DFT results

With r²SCAN+rVV10, we obtain for an atomically thin sheet of Bi$_{2}$Sb$_{2}$STe$_{5}$ (No. 10) (1-layer slab) a computed band-gap energy of 0.87 eV.
With mTASK, we obtain for ordered AgCl$_{0.5}$Br$_{0.5}$ (100) (No. 42) (16.8 Å thin film) an ionization potential of 6.03 eV.
With DFT-r2SCAN, we obtain for a neutral Cd-on-Sn antisite (site 2 of 2) in CdSnSe2 (P-1) (24-atom cell, from the pure elements) an E$_{form}$ of -0.50 eV.
Calculations on CdSrCa3O5 (Cm) with PBEsol+D3 (remark: doubtful: it includes the strain energy of another functional's geometry) yield a formation energy per atom of -2.79 eV/atom.